Computed values

InGa2Al2P5 in Cm / PBEsol+D3(BJ) / computed largest spacing between adjacent energy levels near the Fermi level 1.420 eV / computed HOMO-LUMO energy gap ΔEHL 1.420 eV
zinc-blende ZnTe, Hf_Zn defect, with 6.25% hafnium / DD-r²SCANH / computed largest spacing between adjacent energy levels near the Fermi level 1.507 eV / computed HOMO-LUMO energy gap ΔEHL 0.882 eV / net magnetic moment of the simulation cell (spin only) 2 μB / maximum site-projected spin moment 0.971 μB; vs experimental value: undoped ZnTe (cubic, F-43m): band gap = 2.26 eV (300 K)